Computed values

Task: estimate the HSEsol result for Sc$_2$N (R$\bar{3}$m, #166).
Answer: lowest optical phonon at the zone centre (negative if imaginary) 224.9 cm⁻¹